Computed values

r2SCAN+rVV10 predicts that the ligand transfer F* + TiCl4 → Cl* + TiFCl3, which hands Cl to a top Al atom (originally bonded to 3 O and 3 F; already with 1 Cl in place of as many F) on fluorinated α-Al2O3(0001), with 15.3 F per nm² (1.37 nm² cell) (remark: not checked against measurements) has an adsorption energy before reaction (negative if bound) of -0.36 eV and a reaction energy (from the separated reactants to the separated products, in the surface's lowest form found) of 1.13 eV. r2SCAN+rVV10 gives the etch step (*Si)2(*SiBr)SiBr + HF(g) → (*Si)2SiBrF + *SiHBr (HF breaking the Si-Si dimer bond) on Si(100)-(2×1):Br with one Br per dimer atom (supercell cross-section 1.18 nm²) (remark: not checked against measurements) an adsorption energy before reaction (negative if bound) of -0.25 eV and a reaction energy (from the separated reactants to the product) of -0.26 eV. ωB97M-V//r2SCAN+rVV10 gives the reaction AsH3(g) + Cl* → AsH2* + HCl(g) (exchange with a surface group; the two bonds swap partners) at a surface Ge atom on (2×1) phase of Cl-covered Ge(001) (periodic surface cell, 2.56 nm²) (remark: not checked against measurements) an adsorption energy before reaction (negative if bound) of -0.16 eV, a reaction energy (from the separated reactants to the separated products) of -0.13 eV, a reaction energy (from the separated reactants to the adsorbed products, before desorption) of -0.25 eV and a desorption energy of the gaseous product of 0.12 eV. ωB97M-V//r2SCAN+rVV10 gives the ligand transfer F* + SiCl(CH3)3 → Cl* + SiF(CH3)3, which hands Cl to a top Hf atom (originally bonded to 5 F and 3 O) on fluorinated m-HfO₂(-111) with 18.3 F/nm² (1.31 nm^2 surface supercell) (remark: not checked against measurements; the starting site has a lower form; the surface is metastable, as it has a lower form) an adsorption energy before reaction (negative if bound) of -0.65 eV and a reaction energy (from the separated reactants to the separated products, in the surface's lowest form found) of 0.00 eV. RPBE//r2SCAN+rVV10 gives the reaction O-Si(SiCl3)Cl2* + N2H4 → O-Si(SiCl3)Cl(NHNH2)* + HCl (co-reactant's ligand exchange; following O-H* + Si2Cl6 → O-Si(SiCl3)Cl2* + HCl; the grafted Si is bonded to one O of the surface; SiCl3 = trichlorosilyl) on hydroxylated α-cristobalite SiO₂(101) (single silanols, 4.9 OH/nm²) (slab area 1.63 nm² per cell) (remark: not checked against measurements) an adsorption energy before reaction (negative if bound) of -0.30 eV, a reaction energy (from the separated reactants to the separated products) of 0.19 eV, a reaction energy (from the separated reactants to the separated products, at the best site found) of 0.13 eV, a reaction energy (from the separated reactants to the adsorbed products, before desorption) of 0.26 eV and a desorption energy of the gaseous product of -0.07 eV. RPBE//r2SCAN+rVV10 gives the reaction O-H* + Sn(NMe2)4 → O-Sn(NMe2)3* + HNMe2 (first ligand exchange) on hydroxylated wurtzite ZnO(10-10), with 3.0 terminal OH, 3.0 bridging OH and 3.0 H2O per nm² (1.34 nm² cell) (remark: not checked against measurements) an adsorption energy before reaction (negative if bound) of 1.11 eV, a reaction energy (from the separated reactants to the separated products) of 0.26 eV, a reaction energy (from the separated reactants to the separated products, at the best site found) of 0.25 eV, a reaction energy (from the separated reactants to the adsorbed products, before desorption) of 0.93 eV and a desorption energy of the gaseous product of -0.68 eV. HSE06-D3(BJ)//r2SCAN+rVV10 gives the reaction N-H* + B(OiPr)3 → N-B(OiPr)2* + iPrOH (first ligand exchange) on β-Si₃N₄(0001) terminated with 6.0 NH₂ and 6.0 NH groups per nm² (slab area 1.50 nm² per cell) (remark: not checked against measurements) an adsorption energy before reaction (negative if bound) of -0.82 eV, a reaction energy (from the separated reactants to the separated products) of -0.16 eV, a reaction energy (from the separated reactants to the adsorbed products, before desorption) of -0.59 eV and a desorption energy of the gaseous product of 0.43 eV. HSE06-D3(BJ)//r2SCAN+rVV10 predicts that the etch step XeF2(g) → F (on 1 Ga) + XeF (near the surface, with no covalent bond to it) (XeF2 breaking its Xe-F bond) on bare GaP(110) (1.25 nm² cell) (remark: not checked against measurements) has an adsorption energy before reaction (negative if bound) of -0.60 eV and a reaction energy (from the separated reactants to the product) of -1.24 eV.